| Compound | Symmetry | Case | Method | Remark | Result |
|---|---|---|---|---|---|
| Al5InSe4S2 | - | 2D sheet | r²SCAN | - | energy of mixing from In3Se2S and Al3Se2S as such sheets 8.644 meV/atom |
| HfSeTe | P-3m1, #164 | 2D sheet, 2L | PBE+D3(BJ) | - | cleavage energy 0.5 J/m² |
| NbSeTe | P-3m1, #164 | 2D sheet, 5L | r²SCAN | - | density of states within about 0.2 eV of the Fermi level 0.939 states/eV per atom |
| Ta2O5 | Pbam, #55 | - | PBEsol | doubtful | hole mass (harmonic mean over directions) 5.186 m_e |